Relaxed structures from a DFT study of the reaction NH3 → NH2* + H* (dissociative adsorption) on bare monoclinic HfO2(-111)

They can include metastable forms, forms that only their symmetry keeps from distorting, and reference structures, such as a clean host or a free molecule. Many lattices were held, and may come from another functional. Learned potentials proposed many of the starting structures, and made any amorphous part.

A slab (3 H, 36 Hf, 1 N and 72 O atoms), relaxed in r2SCAN+rVV10 with the first 36 atoms held:
112
Lattice="11.8704 0 0 -4.9449 11.0328 0 0 0 22.5" pbc="T T F"
O 7.925 3.174 6
O 2.319 6.852 6
O -3.286 10.529 6
O 10.59 0.415 6.448
O 4.985 4.093 6.448
O -0.62 7.771 6.448
O 4.385 0.5 6.553
O -1.22 4.177 6.553
O 5.045 7.855 6.553
O 8.164 0.628 6.949
Hf 9.442 2.306 6.904
O 2.559 4.306 6.949
Hf 3.837 5.984 6.904
O -3.046 7.983 6.949
Hf -1.768 9.662 6.904
O 1.771 1.988 7.136
O 8.036 5.665 7.136
O 2.431 9.343 7.136
Hf 3.791 2.556 7.16
Hf -1.815 6.234 7.16
Hf 4.451 9.911 7.16
Hf 6.25 0.095 7.445
Hf 0.579 0.316 7.425
Hf 0.645 3.773 7.445
Hf 6.844 3.994 7.425
Hf 6.91 7.45 7.445
Hf 1.239 7.671 7.425
O 5.826 2.099 7.943
O 0.221 5.776 7.943
O 6.486 9.454 7.943
O -0.571 2.208 8.154
O 5.695 5.886 8.154
O 0.089 9.564 8.154
O 8.513 3.061 8.492
O 2.908 6.738 8.492
O -2.697 10.416 8.492
O 3.748 2.906 9.129
O -1.873 6.593 9.132
O 4.399 10.251 9.132
O 6.638 0.18 9.498
O 1.029 3.86 9.495
O 7.305 7.537 9.504
O 0.221 0.261 9.733
O 6.499 3.947 9.738
O 0.895 7.631 9.728
Hf 5.49 2.026 10.028
Hf 6.157 9.371 10.03
Hf -0.148 5.724 10.059
O 4.208 0.439 10.171
O -1.401 4.103 10.163
O 4.873 7.787 10.177
Hf -0.285 2.257 10.261
Hf 5.995 5.935 10.274
Hf 0.362 9.604 10.271
Hf 8.539 3.544 10.502
Hf 2.939 7.202 10.478
Hf -2.683 10.901 10.481
O 9.644 1.675 10.588
O 4.052 5.353 10.587
O -1.563 9.05 10.602
Hf 8.381 0.091 10.732
Hf 2.765 3.759 10.726
Hf -2.789 7.414 10.804
O 1.749 1.854 11.018
O 2.42 9.193 11.047
O 8.026 5.523 11.07
O 7.217 1.915 11.276
O 1.634 5.594 11.252
O -3.985 9.272 11.284
O 4.511 2.866 11.649
O 5.157 10.221 11.646
O -1.108 6.531 11.651
O -0.25 2.788 12.262
O 6.031 6.454 12.276
O 0.429 10.155 12.281
O 8.818 3.562 12.61
O 3.251 7.276 12.602
O -2.393 10.986 12.582
O 8.018 0.001 12.833
O 2.428 3.694 12.817
O -3.139 7.388 12.927
Hf 2.121 9.088 13.209
Hf 1.385 1.827 13.315
Hf 7.597 2.007 13.327
Hf 7.698 5.47 13.342
Hf 1.988 5.694 13.292
Hf -3.638 9.402 13.326
O 0.881 7.496 13.373
O 0.186 0.153 13.557
Hf 4.465 3.244 13.609
O 6.473 3.794 13.597
Hf 5.104 10.597 13.612
Hf -0.637 10.882 13.796
O 5.708 1.449 13.919
Hf -1.201 3.507 13.863
O 0.119 5.183 13.899
Hf -1.125 6.937 13.864
Hf 5.089 7.158 13.872
O 6.34 8.868 13.907
O 9.466 1.607 14.211
O 3.871 5.292 14.191
O 3.256 1.702 14.296
O -2.352 5.295 14.328
O 3.89 9.044 14.309
O -1.82 9.174 14.259
O 0.314 2.608 14.761
O 6.59 6.268 14.772
O 0.86 9.771 14.826
H 0.48 8.959 15.295
N -0.5 7.436 15.821
H -0.011 6.766 16.406
H -1.145 7.944 16.418

A slab (3 H, 36 Hf, 1 N and 72 O atoms), relaxed in r2SCAN+rVV10 with the first 36 atoms held:
112
Lattice="11.8704 0 0 -4.9449 11.0328 0 0 0 22.5" pbc="T T F"
O 7.925 3.174 6
O 2.319 6.852 6
O -3.286 10.529 6
O 10.59 0.415 6.448
O 4.985 4.093 6.448
O -0.62 7.771 6.448
O 4.385 0.5 6.553
O -1.22 4.177 6.553
O 5.045 7.855 6.553
O 8.164 0.628 6.949
Hf 9.442 2.306 6.904
O 2.559 4.306 6.949
Hf 3.837 5.984 6.904
O -3.046 7.983 6.949
Hf -1.768 9.662 6.904
O 1.771 1.988 7.136
O 8.036 5.665 7.136
O 2.431 9.343 7.136
Hf 3.791 2.556 7.16
Hf -1.815 6.234 7.16
Hf 4.451 9.911 7.16
Hf 6.25 0.095 7.445
Hf 0.579 0.316 7.425
Hf 0.645 3.773 7.445
Hf 6.844 3.994 7.425
Hf 6.91 7.45 7.445
Hf 1.239 7.671 7.425
O 5.826 2.099 7.943
O 0.221 5.776 7.943
O 6.486 9.454 7.943
O -0.571 2.208 8.154
O 5.695 5.886 8.154
O 0.089 9.564 8.154
O 8.513 3.061 8.492
O 2.908 6.738 8.492
O -2.697 10.416 8.492
O 3.732 2.892 9.133
O -1.874 6.56 9.126
O 4.393 10.233 9.134
O 6.634 0.174 9.5
O 1.027 3.847 9.497
O 7.288 7.539 9.495
O 0.231 0.262 9.727
O 6.495 3.938 9.728
O 0.889 7.619 9.724
Hf 5.483 2.027 10.027
Hf -0.107 5.7 10.035
Hf 6.141 9.375 10.031
O 4.222 0.429 10.216
O -1.378 4.103 10.24
O 4.874 7.782 10.227
Hf -0.287 2.232 10.271
Hf 5.983 5.917 10.268
Hf 0.374 9.591 10.273
O 9.63 1.665 10.548
Hf 8.539 3.531 10.494
Hf 2.922 7.192 10.513
Hf -2.672 10.895 10.494
O 4.044 5.348 10.573
O -1.578 9.041 10.556
Hf 8.369 0.068 10.745
Hf -2.841 7.439 10.729
Hf 2.757 3.77 10.754
O 8.035 5.513 11.036
O 1.765 1.844 11.056
O 2.419 9.178 11.058
O 7.222 1.914 11.275
O 1.62 5.593 11.268
O -3.99 9.281 11.275
O 4.516 2.897 11.63
O -1.087 6.626 11.599
O 5.188 10.26 11.643
O -0.297 2.582 12.296
O 6.026 6.384 12.275
O 0.382 10.015 12.296
O 8.823 3.562 12.616
O -2.402 10.938 12.623
O 3.184 7.223 12.659
O -3.174 7.353 12.823
O 3.081 11.015 12.833
O 2.421 3.675 12.85
Hf 1.415 1.768 13.339
Hf 7.608 1.989 13.325
Hf 7.676 5.456 13.346
Hf -3.603 9.363 13.329
Hf 2.002 5.661 13.433
Hf 2.06 9.112 13.355
Hf 4.481 3.212 13.596
O -0.006 5.109 13.555
Hf -1.155 6.881 13.571
Hf 5.122 10.568 13.617
O 0.228 0.109 13.724
O 6.504 3.772 13.652
O 0.861 7.435 13.733
O 5.693 1.452 13.802
Hf -1.217 3.464 13.826
Hf 5.084 7.138 13.849
O 6.35 8.823 13.796
Hf -0.537 10.811 13.875
O 9.464 1.585 14.229
O 3.993 5.24 14.158
O -1.75 8.966 14.224
O 3.269 1.681 14.34
O -2.342 5.358 14.345
O 3.93 9.027 14.326
O 0.357 2.692 14.783
O 6.612 6.295 14.773
O 0.988 9.957 14.784
H 1.27 4.128 15.578
N 1.692 5.074 15.669
H 2.55 5.006 16.207
H 1.033 5.642 16.194

A slab (3 H, 36 Hf, 1 N and 72 O atoms), relaxed in r2SCAN+rVV10 with the first 36 atoms held:
112
Lattice="11.8704 0 0 -4.9449 11.0328 0 0 0 22.5" pbc="T T F"
O 7.925 3.174 6
O 2.319 6.852 6
O -3.286 10.529 6
O 10.59 0.415 6.448
O 4.985 4.093 6.448
O -0.62 7.771 6.448
O 4.385 0.5 6.553
O -1.22 4.177 6.553
O 5.045 7.855 6.553
O 8.164 0.628 6.949
Hf 9.442 2.306 6.904
O 2.559 4.306 6.949
Hf 3.837 5.984 6.904
O -3.046 7.983 6.949
Hf -1.768 9.662 6.904
O 1.771 1.988 7.136
O 8.036 5.665 7.136
O 2.431 9.343 7.136
Hf 3.791 2.556 7.16
Hf -1.815 6.234 7.16
Hf 4.451 9.911 7.16
Hf 6.25 0.095 7.445
Hf 0.579 0.316 7.425
Hf 0.645 3.773 7.445
Hf 6.844 3.994 7.425
Hf 6.91 7.45 7.445
Hf 1.239 7.671 7.425
O 5.826 2.099 7.943
O 0.221 5.776 7.943
O 6.486 9.454 7.943
O -0.571 2.208 8.154
O 5.695 5.886 8.154
O 0.089 9.564 8.154
O 8.513 3.061 8.492
O 2.908 6.738 8.492
O -2.697 10.416 8.492
O 3.738 2.891 9.131
O -1.864 6.576 9.129
O 4.394 10.254 9.134
O 6.642 0.18 9.501
O 1.03 3.859 9.496
O 7.292 7.538 9.497
O 0.229 0.267 9.729
O 6.491 3.937 9.732
O 0.891 7.622 9.732
Hf 5.492 2.02 10.029
Hf -0.119 5.702 10.028
Hf 6.133 9.39 10.044
O 4.216 0.431 10.19
O -1.392 4.111 10.186
O 4.871 7.782 10.191
Hf -0.288 2.243 10.27
Hf 5.979 5.922 10.266
Hf 0.379 9.603 10.271
Hf 8.537 3.54 10.494
Hf 2.933 7.215 10.499
Hf -2.671 10.895 10.495
O 9.643 1.679 10.585
O 4.034 5.349 10.576
O -1.563 9.03 10.58
Hf 2.767 3.754 10.738
Hf -2.84 7.435 10.731
Hf 8.395 0.068 10.771
O 1.754 1.841 11.046
O 8.023 5.524 11.029
O 2.419 9.197 11.059
O 7.224 1.912 11.279
O 1.612 5.594 11.273
O -3.982 9.276 11.262
O 4.51 2.88 11.642
O -1.094 6.558 11.64
O 5.174 10.229 11.656
O -0.261 2.743 12.276
O 6.005 6.398 12.274
O 0.405 10.093 12.279
O 8.808 3.601 12.606
O 3.212 7.242 12.612
O -2.38 10.934 12.614
O 2.424 3.684 12.831
O -3.18 7.36 12.822
O 8.055 0.012 12.878
Hf 1.397 1.789 13.33
Hf 7.591 2.031 13.324
Hf 7.669 5.472 13.331
Hf 1.994 5.687 13.322
Hf 2.066 9.143 13.338
Hf -3.61 9.365 13.304
O 0.219 0.115 13.581
Hf 4.449 3.226 13.611
O 6.466 3.805 13.625
Hf -1.148 6.908 13.607
O 0.869 7.477 13.617
Hf 5.115 10.57 13.717
O 5.682 1.486 13.848
O 6.355 8.825 13.837
Hf -1.212 3.49 13.856
O 0.088 5.163 13.855
Hf 5.064 7.146 13.859
Hf -0.537 10.837 13.864
O 3.858 5.284 14.225
O -1.75 8.964 14.22
O 3.251 1.687 14.328
O 9.422 1.702 14.257
O -2.344 5.371 14.322
O 3.908 8.99 14.335
O 0.289 2.577 14.775
O 6.586 6.282 14.771
O 0.98 9.96 14.774
N 5.56 10.834 16.013
H 10.153 0.729 16.235
H 6.557 10.85 16.202
H 5.122 10.154 16.626

A slab (3 H, 36 Hf, 1 N and 72 O atoms), relaxed in r2SCAN+rVV10 with the first 36 atoms held:
112
Lattice="11.8704 0 0 -4.9449 11.0328 0 0 0 22.5" pbc="T T F"
O 7.925 3.174 6
O 2.319 6.852 6
O -3.286 10.529 6
O 10.59 0.415 6.448
O 4.985 4.093 6.448
O -0.62 7.771 6.448
O 4.385 0.5 6.553
O -1.22 4.177 6.553
O 5.045 7.855 6.553
O 8.164 0.628 6.949
Hf 9.442 2.306 6.904
O 2.559 4.306 6.949
Hf 3.837 5.984 6.904
O -3.046 7.983 6.949
Hf -1.768 9.662 6.904
O 1.771 1.988 7.136
O 8.036 5.665 7.136
O 2.431 9.343 7.136
Hf 3.791 2.556 7.16
Hf -1.815 6.234 7.16
Hf 4.451 9.911 7.16
Hf 6.25 0.095 7.445
Hf 0.579 0.316 7.425
Hf 0.645 3.773 7.445
Hf 6.844 3.994 7.425
Hf 6.91 7.45 7.445
Hf 1.239 7.671 7.425
O 5.826 2.099 7.943
O 0.221 5.776 7.943
O 6.486 9.454 7.943
O -0.571 2.208 8.154
O 5.695 5.886 8.154
O 0.089 9.564 8.154
O 8.513 3.061 8.492
O 2.908 6.738 8.492
O -2.697 10.416 8.492
O 3.735 2.885 9.129
O -1.865 6.569 9.13
O 4.393 10.236 9.13
O 6.633 0.179 9.498
O 1.028 3.859 9.498
O 7.292 7.54 9.501
O 0.225 0.26 9.726
O 6.491 3.943 9.732
O 0.89 7.617 9.729
Hf 5.487 2.026 10.027
Hf -0.118 5.703 10.028
Hf 6.147 9.379 10.028
O 4.217 0.428 10.206
O -1.387 4.107 10.203
O 4.88 7.782 10.221
Hf -0.288 2.239 10.27
Hf 5.978 5.922 10.3
Hf 0.373 9.593 10.27
Hf 8.536 3.54 10.495
Hf 2.938 7.209 10.505
Hf -2.672 10.89 10.499
O 9.638 1.673 10.566
O 4.028 5.348 10.567
O -1.571 9.027 10.57
Hf 8.37 0.08 10.735
Hf 2.764 3.751 10.735
Hf -2.84 7.432 10.739
O 1.756 1.832 11.037
O 8.033 5.521 11.031
O 2.42 9.188 11.048
O 7.22 1.926 11.267
O 1.62 5.602 11.274
O -3.991 9.274 11.277
O 4.515 2.892 11.631
O -1.085 6.57 11.637
O 5.177 10.252 11.632
O -0.271 2.697 12.281
O 5.977 6.327 12.318
O 0.389 10.048 12.283
O 8.815 3.569 12.615
O -2.394 10.921 12.623
O 3.228 7.249 12.654
O 8.024 0.014 12.811
O 2.412 3.663 12.812
O -3.177 7.355 12.824
Hf 1.403 1.78 13.341
Hf 7.599 2.008 13.321
Hf 7.661 5.455 13.333
Hf 2.007 5.67 13.321
Hf 2.064 9.138 13.33
Hf -3.608 9.354 13.328
O 0.216 0.107 13.642
Hf 4.454 3.212 13.602
Hf -1.143 6.893 13.607
Hf 5.114 10.602 13.596
O 6.48 3.774 13.675
O 0.883 7.457 13.657
O 5.684 1.457 13.802
O 0.091 5.142 13.812
O 6.341 8.831 13.849
Hf -1.197 3.475 13.861
Hf -0.538 10.821 13.866
Hf 5.065 7.177 13.966
O 9.462 1.603 14.223
O 3.847 5.21 14.228
O -1.749 8.952 14.23
O 3.262 1.677 14.329
O -2.325 5.353 14.316
O 3.911 9.103 14.31
O 0.322 2.605 14.773
O 6.662 6.292 14.786
O 0.984 9.955 14.775
N 4.511 7.149 16.258
H 4.15 6.226 16.478
H 3.864 7.858 16.589
H 5.399 7.248 16.741

A slab (3 H, 36 Hf, 1 N and 72 O atoms), relaxed in r2SCAN+rVV10 with the first 36 atoms held:
112
Lattice="11.8704 0 0 -4.9449 11.0328 0 0 0 22.5" pbc="T T F"
O 7.924 3.174 6
O 2.319 6.852 6
O -3.286 10.529 6
O 10.59 0.416 6.448
O 4.985 4.093 6.448
O -0.62 7.771 6.448
O 4.385 0.5 6.553
O -1.22 4.177 6.553
O 5.045 7.855 6.553
O 8.164 0.628 6.949
Hf 9.442 2.306 6.904
O 2.559 4.306 6.949
Hf 3.837 5.984 6.904
O -3.046 7.983 6.949
Hf -1.768 9.662 6.904
O 1.771 1.988 7.136
O 8.036 5.665 7.136
O 2.431 9.343 7.136
Hf 3.79 2.556 7.16
Hf -1.815 6.234 7.16
Hf 4.451 9.911 7.16
Hf 6.25 0.095 7.445
Hf 0.579 0.316 7.425
Hf 0.645 3.773 7.445
Hf 6.844 3.994 7.425
Hf 6.91 7.45 7.445
Hf 1.239 7.671 7.425
O 5.826 2.098 7.943
O 0.221 5.776 7.943
O 6.486 9.454 7.943
O -0.571 2.208 8.154
O 5.695 5.886 8.154
O 0.09 9.564 8.154
O 8.513 3.06 8.492
O 2.908 6.738 8.492
O -2.697 10.416 8.492
O 3.743 2.9 9.129
O -1.87 6.58 9.133
O 4.398 10.248 9.132
O 6.637 0.183 9.497
O 1.027 3.86 9.496
O 7.302 7.536 9.5
O 0.225 0.261 9.732
O 6.496 3.943 9.732
O 0.889 7.623 9.73
Hf 5.488 2.025 10.029
Hf -0.132 5.713 10.044
Hf 6.151 9.376 10.029
O 4.212 0.434 10.179
O -1.395 4.104 10.185
O 4.875 7.786 10.187
Hf -0.287 2.246 10.266
Hf 5.985 5.926 10.272
Hf 0.372 9.6 10.27
Hf 8.538 3.539 10.5
Hf 2.935 7.216 10.495
Hf -2.673 10.898 10.493
O 9.641 1.673 10.583
O 4.044 5.352 10.582
O -1.565 9.036 10.592
Hf 8.372 0.079 10.739
Hf 2.766 3.756 10.731
Hf -2.816 7.423 10.769
O 1.756 1.847 11.029
O 2.415 9.197 11.046
O 8.024 5.52 11.055
O 7.219 1.918 11.276
O 1.625 5.595 11.259
O -3.986 9.27 11.276
O 4.512 2.876 11.643
O 5.167 10.232 11.643
O -1.099 6.545 11.654
O -0.255 2.739 12.273
O 6.014 6.418 12.279
O 0.411 10.126 12.271
O 8.819 3.572 12.616
O 3.236 7.258 12.612
O -2.399 10.96 12.605
O 8.028 0.008 12.834
O 2.427 3.684 12.821
O -3.163 7.368 12.873
Hf 1.403 1.799 13.33
Hf 7.602 2.012 13.325
Hf 7.674 5.468 13.34
Hf 1.997 5.688 13.299
Hf 2.062 9.142 13.316
Hf -3.622 9.388 13.319
O 0.877 7.474 13.507
O 0.198 0.131 13.612
Hf 4.459 3.231 13.609
O 6.474 3.799 13.614
Hf 5.108 10.584 13.611
Hf -1.154 6.908 13.715
Hf -0.556 10.847 13.849
O 5.699 1.481 13.874
Hf -1.196 3.481 13.862
O 0.1 5.158 13.859
Hf 5.07 7.16 13.865
O 6.342 8.846 13.855
O 9.465 1.61 14.223
O 3.858 5.287 14.218
O -1.79 9.054 14.235
O 3.262 1.694 14.32
O -2.351 5.327 14.337
O 3.907 9.044 14.326
O 0.321 2.605 14.771
O 6.586 6.281 14.774
O 0.924 9.885 14.779
H 0.028 8.175 15.837
N -0.537 7.323 15.933
H 0.019 6.603 16.384
H -1.321 7.54 16.54

A slab (3 H, 36 Hf, 1 N and 72 O atoms), relaxed in r2SCAN+rVV10 with the first 36 atoms held:
112
Lattice="11.8704 0 0 -4.9449 11.0328 0 0 0 22.5" pbc="T T F"
O 7.925 3.174 6
O 2.319 6.852 6
O -3.286 10.529 6
O 10.59 0.415 6.448
O 4.985 4.093 6.448
O -0.62 7.771 6.448
O 4.385 0.5 6.553
O -1.22 4.177 6.553
O 5.045 7.855 6.553
O 8.164 0.628 6.949
Hf 9.442 2.306 6.904
O 2.559 4.306 6.949
Hf 3.837 5.984 6.904
O -3.046 7.983 6.949
Hf -1.768 9.662 6.904
O 1.771 1.988 7.136
O 8.036 5.665 7.136
O 2.431 9.343 7.136
Hf 3.791 2.556 7.16
Hf -1.815 6.234 7.16
Hf 4.451 9.911 7.16
Hf 6.25 0.095 7.445
Hf 0.579 0.316 7.425
Hf 0.645 3.773 7.445
Hf 6.844 3.994 7.425
Hf 6.91 7.45 7.445
Hf 1.239 7.671 7.425
O 5.826 2.099 7.943
O 0.221 5.776 7.943
O 6.486 9.454 7.943
O -0.571 2.208 8.154
O 5.695 5.886 8.154
O 0.089 9.564 8.154
O 8.513 3.061 8.492
O 2.908 6.738 8.492
O -2.697 10.416 8.492
O 3.739 2.89 9.128
O -1.876 6.579 9.134
O 4.398 10.251 9.129
O 6.635 0.179 9.503
O 1.03 3.865 9.494
O 7.301 7.533 9.503
O 0.218 0.263 9.729
O 6.499 3.944 9.731
O 0.894 7.632 9.731
Hf 5.487 2.02 10.027
Hf -0.126 5.713 10.016
Hf 6.167 9.376 10.042
O 4.216 0.429 10.219
O -1.394 4.109 10.179
O 4.881 7.781 10.18
Hf -0.284 2.247 10.265
Hf 5.987 5.924 10.272
Hf 0.355 9.615 10.314
Hf 8.54 3.543 10.502
Hf 2.939 7.208 10.471
Hf -2.694 10.872 10.498
O 9.648 1.672 10.592
O 4.04 5.356 10.574
O -1.572 9.029 10.56
Hf 8.378 0.086 10.728
Hf 2.766 3.762 10.728
Hf -2.854 7.459 10.779
O 1.759 1.839 11.029
O 8.028 5.518 11.059
O 2.421 9.191 11.055
O 7.22 1.918 11.276
O 1.622 5.616 11.264
O -3.982 9.284 11.292
O 4.528 2.902 11.624
O -1.083 6.569 11.62
O 5.134 10.195 11.63
O -0.244 2.78 12.257
O 6.011 6.413 12.283
O 0.409 10.034 12.352
O 8.82 3.56 12.619
O 3.224 7.282 12.595
O -2.337 10.932 12.597
O 2.44 3.701 12.801
O 3.077 11.023 12.831
O -3.194 7.362 12.868
Hf 2.125 9.088 13.22
Hf 1.399 1.804 13.292
Hf 7.587 1.988 13.328
Hf 7.697 5.466 13.34
Hf 2.033 5.686 13.318
O 0.183 0.15 13.401
Hf -3.533 9.407 13.49
Hf 4.482 3.246 13.584
O 6.494 3.781 13.64
Hf -1.098 6.844 13.581
Hf 5.138 10.59 13.586
O 0.137 5.115 13.823
O 0.959 7.46 13.753
O 5.678 1.428 13.861
Hf -1.196 3.462 13.859
Hf 5.112 7.175 13.876
O 6.383 8.873 13.914
Hf -0.719 10.864 13.93
O -1.481 8.792 14.004
O 9.469 1.59 14.207
O 3.89 5.302 14.203
O 3.263 1.768 14.264
O -2.319 5.323 14.324
O 3.92 9.034 14.303
O 0.313 2.552 14.758
O 6.61 6.283 14.778
O 1.01 9.963 14.902
N -2.62 10.47 15.285
H 0.816 9.235 15.502
H 1.877 0.208 15.777
H -2.409 9.757 15.979

A slab (3 H, 36 Hf, 1 N and 72 O atoms), relaxed in r2SCAN+rVV10 with the first 36 atoms held:
112
Lattice="11.8704 0 0 -4.9449 11.0328 0 0 0 22.5" pbc="T T F"
O 7.924 3.174 6
O 2.319 6.852 6
O -3.286 10.529 6
O 10.59 0.416 6.448
O 4.985 4.093 6.448
O -0.62 7.771 6.448
O 4.385 0.5 6.553
O -1.22 4.177 6.553
O 5.045 7.855 6.553
O 8.164 0.628 6.949
Hf 9.442 2.306 6.904
O 2.559 4.306 6.949
Hf 3.837 5.984 6.904
O -3.046 7.983 6.949
Hf -1.768 9.662 6.904
O 1.771 1.988 7.136
O 8.036 5.665 7.136
O 2.431 9.343 7.136
Hf 3.79 2.556 7.16
Hf -1.815 6.234 7.16
Hf 4.451 9.911 7.16
Hf 6.25 0.095 7.445
Hf 0.579 0.316 7.425
Hf 0.645 3.773 7.445
Hf 6.844 3.994 7.425
Hf 6.91 7.45 7.445
Hf 1.239 7.671 7.425
O 5.826 2.098 7.943
O 0.221 5.776 7.943
O 6.486 9.454 7.943
O -0.571 2.208 8.154
O 5.695 5.886 8.154
O 0.09 9.564 8.154
O 8.513 3.06 8.492
O 2.908 6.738 8.492
O -2.697 10.416 8.492
O 3.74 2.89 9.128
O -1.875 6.579 9.134
O 4.398 10.251 9.129
O 6.635 0.179 9.503
O 1.03 3.865 9.494
O 7.301 7.533 9.503
O 0.219 0.262 9.729
O 6.499 3.944 9.731
O 0.894 7.632 9.731
Hf 5.488 2.019 10.026
Hf -0.126 5.712 10.016
Hf 6.167 9.376 10.042
O 4.216 0.429 10.221
O -1.394 4.109 10.18
O 4.88 7.781 10.18
Hf -0.284 2.247 10.265
Hf 5.987 5.924 10.272
Hf 0.356 9.615 10.315
Hf 8.54 3.543 10.503
Hf 2.939 7.208 10.472
Hf -2.694 10.872 10.498
O 9.649 1.672 10.593
O 4.04 5.356 10.575
O -1.572 9.029 10.56
Hf 8.378 0.085 10.728
Hf 2.766 3.762 10.728
Hf -2.853 7.458 10.779
O 1.759 1.839 11.029
O 8.028 5.518 11.06
O 2.421 9.191 11.056
O 7.22 1.918 11.276
O 1.622 5.616 11.265
O -3.982 9.283 11.293
O 4.528 2.902 11.624
O -1.084 6.568 11.621
O 5.134 10.194 11.63
O -0.243 2.781 12.257
O 6.011 6.413 12.284
O 0.409 10.034 12.352
O 8.821 3.56 12.62
O 3.224 7.282 12.595
O -2.337 10.932 12.596
O 2.44 3.701 12.802
O 3.077 11.024 12.831
O -3.195 7.362 12.868
Hf 2.125 9.088 13.22
Hf 1.399 1.804 13.292
Hf 7.587 1.988 13.328
Hf 7.698 5.466 13.34
Hf 2.033 5.686 13.318
O 0.182 0.15 13.4
Hf -3.534 9.407 13.49
Hf 4.482 3.246 13.584
O 6.494 3.781 13.641
Hf -1.097 6.845 13.581
Hf 5.138 10.59 13.586
O 0.138 5.116 13.825
O 0.959 7.46 13.753
O 5.678 1.429 13.86
Hf -1.196 3.462 13.859
Hf 5.111 7.175 13.876
O 6.383 8.874 13.915
Hf -0.72 10.864 13.931
O -1.483 8.792 14.005
O 9.47 1.591 14.208
O 3.891 5.303 14.203
O 3.263 1.767 14.264
O -2.318 5.323 14.324
O 3.919 9.033 14.303
O 0.313 2.55 14.759
O 6.61 6.283 14.778
O 1.012 9.966 14.901
N -2.619 10.473 15.284
H 0.826 9.246 15.514
H 1.879 0.212 15.776
H -2.411 9.76 15.98
